First-principles data

O-vacancy defect near the interface of an amorphous HfO2 film on amorphous In2O3, a-HfO2 side, 3.0 Å from interface 2, site with 3 Hf nearest neighbors / HISS (remark: one site in one model; shallow levels aren't counted; a lower structure may be missing) / q for E_VBM ≤ EF ≤ E_CBM in a-In2O3: 2 e